Simulation summary

Formula, System, Method, Remark, Result
gas-phase dissociative electron attachment e⁻ + CF2=CFCH=CH2 → CH2CHCFCF + F⁻, "parent molecule: 1,1,2-trifluoro-1,3-butadiene", PBE0-D3(BJ)//ωB97X-D3(BJ), not checked against measurements, thermochemical threshold at 0 K 2.19 eV
the reaction Al(acac)I2* → AlI2* + acac* on Al/Ni-terminated NiAl(110), acac: acetylacetonate, RPBE//rev-vdW-DF2, "the path may rise further; only an estimate, as no saddle converged; further bonds break past the saddle; the reactant is unbound in this method, so this means little", activation energy from the adsorbed reactant 0.44 eV
"O vacancy with 2 neighboring O replaced by 2 N, near the a-SiO2/a-InGaZnO4 interface", "a-InGaZnO4 side of interface 1, d = 0.8 Å", HSE, one site in one model, net spin moment of the cell at charge 0 0.00 Bohr magnetons
amorphous In-Zn oxide (In:Zn = 1:1), "O atom (bonded to 3 In and 1 Zn at 1.94 to 2.21 Å), defect-free, quenched sample 4", HSE06 on r2SCAN geometries, such values missed their lab check; a learned potential made the glass, nuclear quadrupole coupling constant C_Q of ¹⁷O -2.42 MHz
hexagonal GaN, "iron-on-gallium substitution complexed with interstitial hydrogen, charge +1, C3v symmetry, local vibrational mode: the 2nd highest of 3, a bend or wag of H across its bond to N, 2-fold degenerate", PBEsol at r2SCAN's lattice, -, vibrational frequency in the harmonic approximation 801 cm⁻¹
gas-phase reaction SiClI3 → SiClI + I2, -, RPBE//PBE0-D3(BJ), not checked against measurements, ΔH_298K of reaction 226.2 kJ/mol
interstitial H at the interfaces of Si3N4 on both polar surfaces of Al0.25Ga0.75N, "Al0.25Ga0.75N side of interface 2, 5.8 Å in, N face (000-1) against Si3N4, bonds to 1 N when q = +1, to 3 Al when q = -1", HSE, "one site in one model; a metastable level; the H stays a proton, with its electrons on the stack's own atoms; its depth differs with its charge; this method missed its lab check; includes rebonding", "vertical trap level above E_V of Al0.25Ga0.75N, charge state -1 → 0 0.78 eV; relaxation energy after the vertical transition from charge -1 to 0 1.08 eV; configuration-coordinate difference ΔQ between the 0 and -1 charge states 5.8 amu^½ Å"
gas-phase reaction MgPhCl → MgCl + Ph, -, ωB97M(2)//PBE0-D3(BJ), not checked against measurements, bond dissociation enthalpy (BDE) at 298 K 298.4 kJ/mol